TmMgIn in P-62m, No. 189 / r2SCAN meta-GGA / incompressibility 61 GPa
VSCl in Pmmn, No. 59 / HSE06+D3 / volume per atom 19.6 Å3/atom
Ca4AuCd3 in Pmm2, No. 25 / r2SCAN meta-GGA / G-modulus 12 GPa / Young's modulus (Y) 32 GPa
antiperovskite Ce3AlN in Pm-3m, (110) surface / r2SCAN meta-GGA / work function 2.38 eV
inverse perovskite Sc3InN(1 0 0) / r2SCAN meta-GGA / surface energy γ 1.45 J m-2
HfZrCN in R3m, No. 160 / r²SCAN+rVV10 / net magnetic moment μ 0.00 μB per atom
nitryl hexafluoroantimonate ((NO2)SbF6) in Cmmm, No. 65, start: r²SCAN / G0W0 from r²SCAN / smallest direct quasiparticle gap from G0W0 on top of r2SCAN 9.32 eV / energy difference between the lowest direct and fundamental quasiparticle gaps (G₀W₀, r²SCAN starting point) 0.06 eV
Cu3Nb2O8 in P-1, (112) surface / DFT (PBEsol) / surface energy γ 0.62 J m-2
La2Ti2SiO9 in C2/m, interstitial Ag / r2SCAN meta-GGA / Ag binding energy (one added atom) -3.08 eV / effective volume of one added silver atom 16.5 Å^3 / Ag-induced change in net cell magnetic moment (one atom added) 1 Bohr magnetons
Mg3ZnTe4(1 0 0) in P-43m, No. 215 / the study of adsorption in HSE06 (starting from r²SCAN's structures) / adsorption energy E_ads of CO calculated with the HSE06 hybrid functional -0.24 eV
La3SbS6 in P2_1, No. 4 / r²SCAN+rVV10 / ΔE_f -1.94 eV atom⁻¹
CaTiAs2 in R-3m, No. 166 / r2SCAN meta-GGA / ΔE_f -1.18 eV atom⁻¹
BaSr3Zr4O12(0 1 0) in Pm, No. 6 / G0W0 from r²SCAN, with the vacuum from r²SCAN (remark: from the mean of two faces 1.8 eV apart) / EA (G0W0, most stable surface) 0.37 eV / G0W0 ionization potential of the most stable surface 6.07 eV
Ti3ZnO in Cmcm, No. 63 / r²SCAN+rVV10 / net magnetic moment μ 0.00 μB per atom
AgZn2GaS4 in I-4 / G0W0 with spin-orbit coupling / calculated band-gap energy 2.60 eV
ScWSi in Pnma / r2SCAN meta-GGA / net magnetic moment μ 0.00 μB per atom